| formula | space group | system | method | remark | result |
|---|---|---|---|---|---|
| clinopyroxene NaMnGe2O6(100) surface | - | - | r2SCAN+U | - | γ_surf 0.9 J/m^2 |
| cubic Fe2AlSi | No. 221 | - | r²SCAN | the magnetic order is undecided | maximum atomic magnetic moment μ_max 0.21 μB; spontaneous magnetization 0.10 T; magnitude of the spin polarization at the Fermi level 59 %; energy advantage of parallel spin alignment over the best alternative arrangement 3 meV per magnetic atom |
| monoclinic Lu2Hf2O7 | No. 12 | interstitial fluorine | the study of a defect (r2SCAN, against HSE06's band edges, with one trapped carrier's self-interaction removed) | - | defect formation energy for a midgap Fermi level, minimized over the allowed atomic chemical potentials 0.14 eV; interstitial formation energy at mid-gap (elemental reference) -3.10 eV |
| MnGa4 | Im-3m | (110) surface, slab: large | RPBE | - | RPBE Ead(COOH) -0.97 eV; RPBE Ead(HCOO) -1.89 eV; E_ads(COOH) − E_ads(HCOO) (RPBE) 0.914 eV |